transition state of the gas-phase protolysis Ir(EtCp)(CO)2 + N2H4 → Ir(NH2NH)(CO)2 + EtCpH, singlet path; EtCpH: 1-ethylcyclopentadiene by ωB97X-D3(BJ) => Ir-C distance (breaking bond) 2.38 Å, Mayer bond order (MBO) of the Ir–C bond being broken 0.62, H-N distance (breaking bond) 1.69 Å, Mayer bond order (MBO) of the H–N bond being broken 0.15, forming Ir–N bond length 2.06 Å, Ir–N Mayer bond order (forming bond) 0.71